We ran PBEsol on a vacancy on the hcp Ru(11-20) surface (unreconstructed) (remark: the same calculation in r2SCAN missed its lab check on pure metals' adatoms; uses lower magnetic states in which it wasn't relaxed; this ideal face wouldn't be stable in equilibrium) and found that its hopping barrier along [001] is 0.87 eV, its activation energy for diffusion parallel to [001] (sum of formation and migration energies) is 1.13 eV, its migration barrier across [001] is 1.57 eV and its defect formation energy plus migration barrier across [001] is 1.83 eV.

When the reaction Mo(acac)2* + O* → Mo(acac)* + CH3C(O)2CHC(CH3)O* on Mo(110) (acac: acetylacetonate) is calculated with harmonic transition-state theory on rev-vdW-DF2 (remark: this method missed its lab check on barriers; the saddle has no imaginary mode on a rigid slab; the saddle is only one stage's, and another may be higher; DFT didn't follow the whole path), the log10(kf/s⁻¹) at 200 °C, per site at unit coverages is -20.4, the log10(kf/s⁻¹) at 300 °C, per site at unit coverages is -14.8, the log10(kf/s⁻¹) at 400 °C, per site at unit coverages is -10.9 and the log10(k_rev/s⁻¹) at 300 °C, per site at unit coverages is 0.6.

When the gas-phase protolysis Si(CH3)3(N(CH3)2) + HCOOH → Si(CH3)3(OCHO) + HN(CH3)2 is calculated with PW6B95-D3(BJ)//ωB97X-D3(BJ) (remark: the same calculation in ωB97M-V missed its lab check on activation energies), the enthalpy of activation at 298 K (singlet pathway, from separated reactants) is 7.4 kJ/mol.

When the band of the Hf-Cl stretch of Cl bonded to Hf (the higher in wavenumber of 2 such; one mode per cell) at the reacting site after the step O-HfCl3* + N2H4 → O-HfCl2(NHNH2)* + HCl (earlier: HfCl4 binds at O-H and loses Cl as HCl) on hydroxylated (101) face of α-cristobalite SiO₂ with 4.9 OH nm⁻² present as single silanols (supercell cross-section 1.6 nm²) is calculated with rev-vdW-DF2 (remark: the product may have lower forms), the bond length averaged over the stretching bonds is 2.356 angstrom.

When the reaction TiCl4(g) + 14/3 Al(CH3)2Cl(g) + 7/2 H2(g) → TiAl(s) + 7/3 Al(CH3)Cl2(g) + 4/3 AlCl3(g) + 7 CH4(g) is calculated with rev-vdW-DF2 (remark: this method missed its lab check, putting depositions too far uphill), the ΔEel for the reaction is -4.28 eV, the reaction Gibbs energy at 200 °C with all gaseous species at partial pressures of 1 bar is -3.87 eV, the reaction Gibbs energy at 300 °C with all gaseous species at partial pressures of 1 bar is -3.90 eV and the reaction Gibbs energy at 400 °C with all gaseous species at partial pressures of 1 bar is -3.90 eV.

We ran PBEsol + Boltzmann transport with a constant mean free path on Ta₆Ga₅ (P6₃/mmc) (DFT-r2SCAN optimised crystal structure) (remark: the same calculation in r2SCAN missed its lab check) and found that its apparent carrier conc. n_Hall at 295 K (from magnitude of avg. RH) is 0.817 ×10²² cm⁻³ and its Hall mobility per nm of mean free path at 295 K is 3.60 cm²/Vs.

When the gas-phase dissociative electron attachment e⁻ + PH2Cl → PHCl + H⁻ is calculated with CCSD(T)//ωB97X-D3(BJ) (remark: not checked against measurements), the 0 K thermochemical limit for the reaction is 2.54 eV.

We ran HSE06 (relaxed in HSE06) + transition-state theory with r2SCAN prefactors on V_O defect in amorphous In-Ga-Zn oxide, In/Ga/Zn = 2/1/3 (simulation cell of 162 atoms, sample ID 2) (remark: a learned potential made the glass; not checked against measurements; the highest saddle's energy is only estimated; corrected for the glass's own relaxation) and found that its common logarithm of the defect's effective diffusion coefficient in cm² s⁻¹, 300 °C, EF = EC, trapping at charge 0 included is -8.0.

We ran RPBE on pseudomorphic Co on Ni(110) (remark: the same calculation in r2SCAN+rVV10 missed its lab check on wetting) and found that its layer 1 addition energy per atom, relative to the equilibrium bulk metal (negative: wets) is 0.10 eV, its incremental formation energy per atom of layer 2 vs. unstrained bulk metal is 0.03 eV, its incremental formation energy per atom of layer 3 vs. unstrained bulk metal is -0.02 eV, its change in surface free energy from the first ML at 0 K, with the metal chemical potential set to the bulk metal is 0.17 J/m^2, its mean adatom binding energy in the first ML, gas-phase atom reference (positive = bound) is 4.25 eV and its energy change per atom on swapping the first monolayer with the substrate's outermost layer is -0.13 eV.

When a Zn atom (bonded to 5 O at 2.00 to 2.43 Å) in amorphous InGaZnO4 (cooled at 270 K/ps) (defect-free, quenched sample 6) is calculated with r2SCAN with semicore states (remark: such values missed their lab check; a learned potential made the glass), the ⁶⁷Zn C_Q is 22.3 MHz.

When (Y, Nb) co-doped monoclinic ZrO₂ (P21/c) with 6.25% Y and 6.25% Nb on the cation sites (film constrained in plane to the (001) net of the polar phase, biaxially strained by 0%, own lowest-energy orientation, alloy modeled by one Zr₂₈Y₂Nb₂O₆₄ SQS) is calculated with HSE06 on r2SCAN+rVV10 geometries (remark: not checked against measurements), the calculated Eg (counting any defect levels) is 4.69 eV.

We ran RPBE//rev-vdW-DF2 on iPr-dad adsorbed on Ni/Si-terminated NiSi(111) (iPr-dad: 1,4-diisopropyl-1,4-diazabutadiene) (remark: the same calculation in rev-vdW-DF2 missed its lab check; the surface itself rearranges) and found that its adsorbate binding energy (negative = attractive) is -1.28 eV and its formation energy relative to CH₄(g), NH₃(g) and H₂(g) is 8.32 eV.

We ran r²SCAN on the point defect Cd_Sn in rutile SnO₂ (P4₂/mnm) and found that its Q_Bader(Cd), q = 0 is 1.55 e, its Q_Bader(Cd), q = -1 is 1.48 e and its Q_Bader(Cd), q = -2 is 1.38 e.

We ran PBEsol ΔSCF on HSE06 geometries on a Si atom (bonded to 1 O at 1.67 Å and 3 Si at 2.33 to 2.43 Å; 0.6 Å into the Si from the Si/SiO2 interface at the channel's lower face) in a stack of La-doped HfO₂/SiO₂ dielectric stack on the (001) surface of silicon (remark: atoms' shifts narrowly missed their lab check; one small model of the interface; the frozen core made Si's shifts 12% too large in test molecules) and found that its Si 2p BE shift (reference: mean Si⁰ peak position inside the Si layer) is 0.88 eV, its initial-state component of the Si 2p chemical shift from the mean peak position inside the silicon is 0.57 eV and its Si 2p binding-energy shift due to final-state effects (reference: average line inside the silicon) is 0.31 eV.

We ran scalar-relativistic r2SCAN on a single gas-phase pair of neutral Sc and La atoms (Φ = V/VC, with VC the bare-nucleus Coulomb repulsion, lowest electronic state found) (remark: not checked against measurements) and found that its φ(r = 0.3 Å) is 0.132, its φ(r = 0.35 Å) is 0.104, its φ(r = 0.4 Å) is 0.0835, its φ(r = 0.45 Å) is 0.0684, its φ(r = 0.5 Å) is 0.0557 and its φ(r = 0.6 Å) is 0.0366.

When InGaZnO4 (R3m) with Be on 6.25% of the Zn sites (7.7×10²⁰ cm⁻³) (crystal with Ga and Zn in separate layers, periodic array of neutral dopants, at the undoped r2SCAN lattice, no spin-orbit coupling) is calculated with r²SCAN (remark: not checked against measurements), the zone-folding-corrected conduction-band group velocity relative to the undoped band's, at the Fermi level that one electron per dopant would give is 0.99, the unfolded conduction-band spectral weight at the Fermi level expected for one electron per dopant is 99 %, the projection of the conduction band onto Be atoms at the Fermi energy for one electron per dopant atom is 0.2 % and the host CB weight on the substitution site before doping (at EF for one electron per dopant) is 0.5 %.